Calculated properties

When a surface Ga atom (bonded to 5 O; 1.7 Å below the adsorbate-free surface's top heavy atom) beside reacted SiHMe3 (split into C3H9Si (on O) and H (on Ga)) on β-Ga2O3 (010) surface without adsorbates (surface concentration Γ = 0.73 nm⁻²) is calculated with PBEsol ΔSCF on r²SCAN+rVV10 geometries (remark: its lab check passed, but had no case like this; the surface is metastable, as it has a lower form; its calibration, in a metal, may not carry over; other products may be lower), the core-level Ga 2p3/2 binding energy (from the vacuum level of the adsorbate-free surface, calibrated to one measured line) is 1122.95 eV. We ran r²SCAN ΔSCF on r²SCAN+rVV10 geometries on a surface Ga atom (bonded to 3 N, and to N of the adsorbate; 0.1 Å below the adsorbate-free surface's top heavy atom; one of 2 alike) beside intact adsorbed N2H4 on GaN(10-10) (clean surface) (surface concentration Γ = 1.01 nm⁻²) (remark: its lab check passed, but had no case like this; its calibration, in a metal, may not carry over) and found that its core-level Ga 2p3/2 binding energy (from the vacuum level of the adsorbate-free surface, calibrated to one measured line) is 1121.97 eV. We ran HSE06 ΔSCF on r²SCAN+rVV10 geometries on a surface Ga atom (bonded to 2 As, and to 2 F of the adsorbate; 0.2 Å below the adsorbate-free surface's top heavy atom) beside reacted ClF3 (split into Cl (on As and In), F (on Ga), F (on In) and F (on Ga and In)) on bare In0.5Ga0.5As(110) (coverage 0.69 per nm²) (remark: its lab check passed, but had no case like this; the alloy is an ordered stand-in; its calibration, in a metal, may not carry over; other products may be lower) and found that its core-level Ga 2p3/2 binding energy (from the vacuum level of the adsorbate-free surface, calibrated to one measured line) is 1121.90 eV.